First-principles data

According to DFT-r2SCAN, orthorhombic ordered FeGa0.5Al0.5(110) surface (Pmmm) has a γ_surf of 1.73 J/m2.
According to r2SCAN+rVV10, the (20-21) surface of CsMgBr3 (P63/mmc) has a γ_surf of 0.27 J/m2.
According to r2SCAN+rVV10, the (116) surface of CsCu2P (I41/amd) has a γ_surf of 0.68 J/m2.
At the DFT-r2SCAN level, hexagonal MnOs3(20-21) surface (P63/mmc) shows a γ_surf of 3.06 J/m2.
According to DFT-r2SCAN, rhombohedral C3Ga2Ta5(10-11) surface (R-3m) has a γ_surf of 2.40 J/m2.
At the DFT-r2SCAN level, the (01-12) surface of PdAu (R-3m) shows a γ_surf of 1.21 J/m2.
According to DFT-r2SCAN, monoclinic Co4FeGa(001) surface (C2/m) has a γ_surf of 2.19 J/m2.
According to DFT-r2SCAN, orthorhombic GeTi(211) surface (Pnma) has a γ_surf of 1.39 J/m2.